- CsCl-type CsI: r²SCAN+rVV10, averaged at 300 K ⟨m_h*⟩ 1.16 m₀
- Pd3Te2 [Cmcm]: DFT-r2SCAN D_calc 9.62 g/cm³, ΔE vs. competing phases 63 meV atom⁻¹, crystal binding energy relative to isolated atoms 3.70 eV/atom, total DOS at the Fermi energy 0.53 per eV per atom [measured: density 9.87 g/cm³ (Rh3Te2 type, X-ray density, X-ray diffraction)]
- Al4Sb2O9 [Pbam]: DFT-r2SCAN D_calc 4.68 g/cm³, ΔE vs. competing phases 0 meV atom⁻¹, crystal binding energy relative to isolated atoms 5.68 eV/atom
- ordered BSe0.5S0.5 [R-3m]: DFT-r2SCAN minimum directional electron effective mass 0.35 m₀, electron effective mass in the heaviest direction 1.13 m₀, electron DOS mass 2.68 m₀, energy separation to the next conduction band at the CBM 0.38 eV, closest approach in energy of the next band to the lowest conduction band in the vicinity of the CBM 0.06 eV, effective hole mass m_h* along the direction of smallest mass 0.31 m₀
- BaAc2Te2Se [Immm]: r²SCAN+rVV10 volume 36 Å^3/atom
- AgGe2P3 [Cc]: r²SCAN+rVV10 calculated VBM–CBM gap 0.1 eV
- NaLi2CoF6 [R3]: r²SCAN+U total magnetic moment per atom 0.0 μ_B/atom
- BaZr(AsO4)2 [C2/m]: DFT-r2SCAN bulk elastic modulus 52 GPa
- In3TaF6 [P-1], wavelength: 633, thickness: 10: DFT-r2SCAN difference in %R between polarizations (λ = 633 nm) 38 points
- Sr2ScHO3 [I4mm]: DFT-HSE06 calculated minimum direct band gap 5.72 eV
- Na4BaTe2 [Pm], wavelength: 1550, thickness: 10: r²SCAN+rVV10 smallest principal plasma frequency ħω_p 0.05 eV, intermediate principal plasma energy normalized to the largest 0.82, photon-energy span of the optically clear window above the lowest-lying plasmon mode 1.24 eV, reflectivity at 1550 nm 69 %, plasmonic figure of merit −ε′/ε″ at 1550 nm 0.92, CIE 1976 lightness (L*) 51
- Ga4GeSiS2 [I-4]: DFT-r2SCAN formation enthalpy -0.4 eV/atom
- MgGeF6 [R-3]: DFT-HSE06 calculated minimum direct band gap 8.73 eV
- Ba4Mg21Te5 [P321]: r²SCAN+rVV10 volume 29 Å^3/atom
- Li2AlSi [F-43m]: DFT-r2SCAN total magnetic moment per atom 0.0 μ_B/atom
- ZrSe2S [P21/m]: r²SCAN+rVV10 volume 23 Å^3/atom